Simulation summary

Compound, Case, Functional, Remark, Principal ²⁹Si hyperfine value (smallest in size) [MHz], Principal ²⁹Si hyperfine value (middle in size) [MHz], Principal ²⁹Si hyperfine value (largest in size) [MHz]
3C-SiC, "Mn_Si, 3C polytype, charge 0, spin 3/2, about Cs symmetry, nucleus: Si with 4 C at 1.85 to 1.89 Å, 3.13 Å from the atom with the most spin", HSE06, the isotropic part lacks core polarization, -11.8, -12.3, -15.0